Simulation summary

a V_As–2H complex near the Al2O3/cation-terminated In0.5Ga0.5As(001) interface (d = 2.0 Å into In0.5Ga0.5As, measured from interface 1 (Al2O3 on the upper, cation-terminated (001) face of In0.5Ga0.5As)) was studied in TASK (remark: one site in one model; includes a wider rearrangement of the stack; the same calculation in HSE06 missed its lab check), where its transition level above valence band of In0.5Ga0.5As (+1/-1) equals 0.49 eV.